Si, Bi–Pt complex (Bi_{Si}–Pt_{Si}), net spin 1 μB at charge 0 and 0 μB at charge -1, in a metastable form at charge -1 by r²SCAN (remark: the spin is unsure; from an extrapolated curve; such barriers missed their lab check, and real ones can be far lower) => classical capture barrier from the configuration-coordinate curves (hole capture at charge -1) 1.68 eV
ordered Hf₀.₅Zr₀.₅O₂ [Pc], N interstitial (Nᵢ), net spin 1 μB at charge +4 and 0 μB at charge +3, in a metastable form at charge +3 by r²SCAN (remark: one charge is never the lowest (negative U); one charge would lose its carrier to a band; such barriers missed their lab check, and real ones can be far lower) => classical capture barrier from the configuration-coordinate curves (electron capture at charge +4) 1.66 eV
ZnO, In–vacancy complex (In_{Zn}–V_{Zn}), net spin 1 μB at charge 0 and 0 μB at charge -1 by HSE06 (remark: from an extrapolated curve; such barriers missed their lab check, and real ones can be far lower) => classical capture barrier from the configuration-coordinate curves (hole capture at charge -1) 0.06 eV
A-type La₂O₃, substitutional C impurity at the O site (C_{O}), net spin 1 μB at charge +5 and 0 μB at charge +4, in a metastable form at charge +5 by DD-r²SCAN (remark: it has rearranged away from the named sites; one charge is never the lowest (negative U); an unsure charge correction; from an extrapolated curve; such barriers missed their lab check, and real ones can be far lower) => classical capture barrier from the configuration-coordinate curves (electron capture at charge +5) 1.57 eV